O-atom loss on electron ionization of gaseous WOF$_4$(AsH$_3$) (products: WF$_4$(AsH$_3$)⁺ + O + 2 e⁻) by ωB97M-V//ωB97X-D3(BJ) (remark: not checked against measurements) => thermochemical threshold energy at 0 K 14.70 eV
dissociative electron capture by gaseous CoBr(CO)$_3$ to give Co(CO)$_3$ + Br⁻ by r²SCAN-D4//ωB97X-D3(BJ) (remark: not checked against measurements; a ground state's spin is unsure) => thermochemical threshold energy at 0 K -0.45 eV
S-loss channel forming FeS⁻ in DEA to gaseous FeS$_2$ by PBE0-D3(BJ)//ωB97X-D3(BJ) (remark: not checked against measurements; a ground state's spin is unsure) => thermochemical threshold energy at 0 K 1.09 eV
the gas-phase dissociative electron attachment e⁻ + Hdmae → (CH3)2NCH2CH2 + OH⁻, parent molecule: 2-dimethylaminoethanol by PBE0-D3(BJ)//ωB97X-D3(BJ) (remark: not checked against measurements) => thermochemical threshold energy at 0 K 2.37 eV
gas-phase EI fragmentation pathway GeH$_3$(NiPr$_2$) + e⁻ → [GeH$_3$]⁺ + NiPr$_2$ + 2e⁻ by PBE0-D3(BJ)//ωB97X-D3(BJ) (remark: not checked against measurements) => thermochemical threshold energy at 0 K 10.80 eV
gas-phase dissociative ionization e⁻ + SeHPh → SeH + Ph⁺ + 2 e⁻ by B2GP-PLYP-D3(BJ)//ωB97X-D3(BJ) (remark: not checked against measurements) => thermochemical threshold energy at 0 K 11.35 eV
gas-phase dissociative electron attachment e⁻ + Ru(acac)2(CO)2 → Ru(acac)(CO)2 + acac⁻, acac: acetylacetonato by PBE0-D3(BJ)//ωB97X-D3(BJ) (remark: not checked against measurements) => thermochemical threshold energy at 0 K 0.36 eV
gas-phase ion-pair formation e⁻ + HfCl3(NHMe) → HfCl3⁻ + NHMe⁺ (rearranged) + e⁻ by r²SCAN-D4//ωB97X-D3(BJ) (remark: not checked against measurements) => thermochemical threshold energy at 0 K 9.33 eV